Simulation summary

When CuInI4 in #10 is calculated with PBE+D3(BJ), the cell length a is 6.646 Å, the b lattice parameter is 4.121 Å, the cell parameter along the c axis is 7.090 Å, the density ρ is 5.866 g/cc, the average nearest-neighbor distance is 2.864 Å and the conventional unit cell angle β is 90.38 °.